DFT results

formula	case	method	remark	quadrupole interaction constant C_Q of the ⁷¹Ga nucleus [MHz]
a-InGaZnO₄ model prepared by cooling at 270 K/ps	Ga atom (bonded to 4 O; 2.77 Å from the defect) at interstitial H (charge -1; as a hydroxyl; nearest metals Zn at 2.5 Å, Ga at 2.6 Å, Zn at 2.6 Å, Ga at 2.8 Å and In at 2.8 Å)	HSE06 on r2SCAN geometries	such values missed their lab check; a learned potential made the glass; it may ionize in a larger cell; metals trap two of the electrons, and in HSE06 such forms are almost never as stable as charge +1	-20.8